* non-crystalline InGaZnO4, O atom (bonded to 2 Ga and 1 Zn; 2.91 Å from the defect) at interstitial H (charge -1; as H on metal; nearest metals Ga at 1.6 Å, Ga at 2.6 Å, In at 2.7 Å, Zn at 2.9 Å and Ga at 3.0 Å): r2SCAN (remark: such values missed their lab check; a learned potential made the glass; usually not the lowest form at this charge) C_Q(¹⁷O) 5.16 MHz, EFG asymmetry parameter η 0.46